| Formula | Symmetry | System | experimental value | Functional | Remark | Result |
|---|---|---|---|---|---|---|
| Ni | Fm-3m | - | ordered moment 0.6 μB (fcc, for Ni, 0 K, neutron diffraction) | DFT-HSE06 | doubtful: the cells may be in different spin or electronic states, so their differences needn't come from the stated change | average DOS within approximately ±0.4 eV of the Fermi level 0.661 states/eV per atom; spin polarization near EF -77.05 %; maximum site-projected spin moment 0.961 Bohr magnetons |
| ordered Nb2W0.5Mo2.5 | P4/mmm | - | - | DFT-r2SCAN | - | average DOS within approximately ±0.4 eV of the Fermi level 0.579 states/eV per atom |
| La4 O1 | R-3m | Cl-for-O substitution (Cl_{O}), 1 in every 7 substituted | - | DFT-HSE06 | - | average DOS within approximately ±0.4 eV of the Fermi level 0.857 states/eV per atom |
| Cu1 In2 | I4_1/acd | - | - | HSEsol | - | average DOS within approximately ±0.4 eV of the Fermi level 0.259 states/eV per atom |
| Mo6 V1 W5 | Immm | - | - | r²SCAN+SOC | - | average DOS within approximately ±0.4 eV of the Fermi level 0.465 states/eV per atom |
| Mg1 N1 Zr3 | Pm-3m | - | - | DFT (LDA) | - | average DOS within approximately ±0.4 eV of the Fermi level 0.579 states/eV per atom |
| Cu2 Fe1 Pt1 | I-4m2 | Zn-for-Pt substitution (Zn_{Pt}), 1 in every 8 substituted | - | DFT-PBEsol | - | average DOS within approximately ±0.4 eV of the Fermi level 0.728 states/eV per atom; spin polarization near EF -56.95 %; net μ_spin per cell 25.81 Bohr magnetons; maximum site-projected spin moment 2.928 Bohr magnetons |
| Au3 Ga5 La2 | P-4m2 | neutral La on the Ga site (La_{Ga}) (site 1 of 4), cell size N_atoms = 30 | - | DFT-r2SCAN | - | average DOS within approximately ±0.4 eV of the Fermi level 0.427 states/eV per atom |
| Ca4Co4B3C | I4mm | - | - | DFT-PBEsol | - | average DOS within approximately ±0.4 eV of the Fermi level 0.477 states/eV per atom; mixing energy relative to CaCoC and CaCoB in the P4/nmm structure 1.591 meV/atom |
| Mo2 S3 Se5 V2 | Pm | - | - | r²SCAN+rVV10 | doubtful: a missing or small moment may come from starting with too little spin, or none | average DOS within approximately ±0.4 eV of the Fermi level 0.493 states/eV per atom |
| Ba1 Ga6 Zn2 | P4/mmm | Al-for-Ga substitution (Al_{Ga}) (10-fold site), 1 in every 24 substituted | - | r²SCAN+SOC | doubtful | average DOS within approximately ±0.4 eV of the Fermi level 0.317 states/eV per atom |
| C5 Nb1 Ta2 V2 | R-3m | neutral Nb on the vanadium site (Nb_{V}), cell size N_atoms = 40 | - | DFT-HSE06 | doubtful: the cells may differ in a second way, such as a distortion that only some of them made, so their differences needn't come from the stated change | average DOS within approximately ±0.4 eV of the Fermi level 0.300 states/eV per atom |
| Zr5NbCN5 | P4/mmm | - | - | optB88-vdW | - | average DOS within approximately ±0.4 eV of the Fermi level 0.293 states/eV per atom |
| Al8 Ge1 Ir2 | C2/m | Sn-for-Al substitution (Sn_{Al}) (15-fold site), with 4.17% tin | - | HSE03 | - | average DOS within approximately ±0.4 eV of the Fermi level 0.199 states/eV per atom |
| uranium trisilicide | Pm-3m | Hf-for-U substitution (Hf_{U}), with 12.5% hafnium | - | mBEEF | - | average DOS within approximately ±0.4 eV of the Fermi level 0.718 states/eV per atom |
| Fe3 Pd13 | Amm2 | - | - | r²SCAN+rVV10 | - | average DOS within approximately ±0.4 eV of the Fermi level 0.728 states/eV per atom; spin polarization near EF -47.28 %; maximum site-projected spin moment 3.581 Bohr magnetons |